Computed values

- ZnTiN2 in I-42d, under +3.38% shear between [001] and [100]: PBEsol+DMFT calculated Eg 2.50 eV
- VAu in P2/m: HSE06 calculated Eg 0.00 eV
- IrCuSn4 in P4/mmm: HSE06 calculated Eg 0.00 eV
- AlN in F-43m: HSE06 calculated Eg 4.58 eV; vs experiment: band gap = 5.34 eV (zinc blende, indirect)